pyrite-type PtBi2 (Pa-3), neutral Bi vacancy, 24-atom cell; PBEsol; mean radial displacement of the defect's first coordination shell (positive outward): -0.067 angstrom; largest host-atom relaxation distance: 0.400 angstrom
HfSi7C8 (Pm), neutral Si-on-C antisite (site 2 of 8), 32-atom cell; r²SCAN; mean radial displacement of the defect's first coordination shell (positive outward): 0.233 angstrom; largest host-atom relaxation distance: 0.329 angstrom
WGeSi (Cm), neutral Si vacancy (next to 5 Ge and 5 W), 36-atom cell; r²SCAN; mean radial displacement of the defect's first coordination shell (positive outward): -0.034 angstrom; largest host-atom relaxation distance: 0.193 angstrom
HfTiSi4 (F222), neutral Si(Ti) center, 36 atoms/cell; PBEsol; mean radial displacement of the defect's first coordination shell (positive outward): 0.080 angstrom; largest host-atom relaxation distance: 0.117 angstrom
HfZrGe2O8 (I-4), neutral V(Ge) center (site 2 of 2), 24 atoms/cell; r²SCAN; mean radial displacement of the defect's first coordination shell (positive outward): 0.126 angstrom; largest host-atom relaxation distance: 0.135 angstrom
Ti3Al3Si2C4 (P3m1), neutral V(Si) center (site 2 of 2), 48 atoms/cell; PBEsol; mean radial displacement of the defect's first coordination shell (positive outward): 0.013 angstrom; largest host-atom relaxation distance: 0.207 angstrom
TiZr2N3 (P-3m1), neutral V(N) center (next to 6 Zr), 24 atoms/cell; PBE; mean radial displacement of the defect's first coordination shell (positive outward): 0.036 angstrom; largest host-atom relaxation distance: 0.036 angstrom
lead bromide (P3m1), neutral V(Br) center (site 2 of 6), 36 atoms/cell; r²SCAN+rVV10; mean radial displacement of the defect's first coordination shell (positive outward): -0.276 angstrom; largest host-atom relaxation distance: 0.403 angstrom
ScBi2FeO6 (R3), neutral Fe(Bi) center (site 1 of 2), 30 atoms/cell; PBE; mean radial displacement of the defect's first coordination shell (positive outward): -0.229 angstrom; largest host-atom relaxation distance: 0.408 angstrom
La2CCl (R-3m), neutral V(Cl) center, 28 atoms/cell; PBEsol; mean radial displacement of the defect's first coordination shell (positive outward): -0.009 angstrom; largest host-atom relaxation distance: 0.078 angstrom
SrCaF4 (P4/mmm), neutral Sr vacancy, 48-atom cell; PBEsol; mean radial displacement of the defect's first coordination shell (positive outward): 0.121 angstrom; largest host-atom relaxation distance: 0.139 angstrom
Ti3HfCN3 (P4/mmm), neutral V(N) center (next to 6 Ti), 32 atoms/cell; PBE; mean radial displacement of the defect's first coordination shell (positive outward): 0.150 angstrom; largest host-atom relaxation distance: 0.155 angstrom
ScInAl2O6 (R3), neutral In vacancy, 40-atom cell; PBE; mean radial displacement of the defect's first coordination shell (positive outward): 0.129 angstrom; largest host-atom relaxation distance: 0.220 angstrom
chalcopyrite cadmium germanium arsenide, neutral Ge(As) center, 32 atoms/cell; r²SCAN; mean radial displacement of the defect's first coordination shell (positive outward): -0.012 angstrom; largest host-atom relaxation distance: 0.056 angstrom
TlBiSeTe (R3m), neutral V(Se) center, 28 atoms/cell; LDA; mean radial displacement of the defect's first coordination shell (positive outward): -0.143 angstrom; largest host-atom relaxation distance: 0.190 angstrom
TaMo3S8 (Pmm2), neutral V(S) center (site 1 of 4), 24 atoms/cell; r²SCAN+D3(BJ); mean radial displacement of the defect's first coordination shell (positive outward): -0.017 angstrom; largest host-atom relaxation distance: 0.053 angstrom
orthorhombic tridymite (silica) (C222_1), neutral V(Si) center, 36 atoms/cell; PBEsol; mean radial displacement of the defect's first coordination shell (positive outward): -0.236 angstrom; largest host-atom relaxation distance: 0.979 angstrom
MoWSe4 (P-3m1), neutral Se(W) center, 36 atoms/cell; PBE+D3(BJ); mean radial displacement of the defect's first coordination shell (positive outward): 0.123 angstrom; largest host-atom relaxation distance: 0.176 angstrom
W2S3Se (P-6m2), neutral V(S) center (site 3 of 3), 36 atoms/cell; PBE+D3(BJ); mean radial displacement of the defect's first coordination shell (positive outward): -0.029 angstrom; largest host-atom relaxation distance: 0.030 angstrom
TiNbO4 (P-421m), neutral Ti-on-Nb antisite, 24-atom cell; PBE; mean radial displacement of the defect's first coordination shell (positive outward): -0.011 angstrom; largest host-atom relaxation distance: 0.078 angstrom
ZrNbN2 (P-6m2), neutral V(Zr) center, 36 atoms/cell; PBE; mean radial displacement of the defect's first coordination shell (positive outward): 0.067 angstrom; largest host-atom relaxation distance: 0.082 angstrom
InAl2Sb3 (Cm), neutral Al(In) center, 30 atoms/cell; r²SCAN; mean radial displacement of the defect's first coordination shell (positive outward): -0.123 angstrom; largest host-atom relaxation distance: 0.124 angstrom
Ba2NbSnO6 (P4/mmm), neutral Ba vacancy, 30-atom cell; PBEsol; mean radial displacement of the defect's first coordination shell (positive outward): 0.076 angstrom; largest host-atom relaxation distance: 0.140 angstrom
WRe3B8 (Cm), neutral V(Re) center (site 1 of 2), 24 atoms/cell; PBEsol; mean radial displacement of the defect's first coordination shell (positive outward): -0.014 angstrom; largest host-atom relaxation distance: 0.049 angstrom